{"compound": "Li3AgTe4", "space_group": "Pnma", "method": "r²SCAN+rVV10 with independent particles and HSE06's gap, where absorption reaches 1 per μm", "remark": "by direct transitions alone, 0.21 eV above the indirect gap", "photon energy at α = 1 × 10⁴ cm⁻¹ [eV]": 1.80}
{"compound": "AgCuGa2O4", "space_group": "R-3m", "method": "r²SCAN with independent particles and HSE06's gap, where absorption reaches 1 per μm", "remark": "by direct transitions alone, 2.30 eV above the indirect gap", "photon energy at α = 1 × 10⁴ cm⁻¹ [eV]": 3.95}
{"compound": "KSb(PO4)2", "space_group": "R-3", "method": "r²SCAN with independent particles and HSE06's gap, where absorption reaches 1 per μm", "remark": "by direct transitions alone, 0.34 eV above the indirect gap", "photon energy at α = 1 × 10⁴ cm⁻¹ [eV]": 5.56}
{"compound": "K2NiP2", "space_group": "Cmcm", "method": "r²SCAN with independent particles and r²SCAN's gap, where absorption reaches 1 per μm", "remark": "by direct transitions alone, 0.33 eV above the indirect gap", "photon energy at α = 1 × 10⁴ cm⁻¹ [eV]": 1.06}
{"compound": "K4HgP2", "space_group": "R-3m", "method": "an independent-particle absorption spectrum (r²SCAN+rVV10, shifted to HSE06's gap)", "remark": "by direct transitions alone, 0.59 eV above the indirect gap", "photon energy at α = 1 × 10⁴ cm⁻¹ [eV]": 2.28}
{"compound": "In2TeCl6", "space_group": "Fm-3m", "system": "gap: HSE06, wavelength: 589, thickness: 500", "method": "r²SCAN+rVV10 with independent particles and HSE06's gap, where absorption reaches 1 per μm", "remark": "by direct transitions alone, 0.18 eV above the indirect gap", "photon energy at α = 1 × 10⁴ cm⁻¹ [eV]": 3.28}
{"compound": "CaAl2P2", "space_group": "P63/mmc", "method": "r²SCAN with independent particles and HSE06's gap, where absorption reaches 1 per μm", "remark": "by direct transitions alone, 1.64 eV above the indirect gap", "photon energy at α = 1 × 10⁴ cm⁻¹ [eV]": 2.49}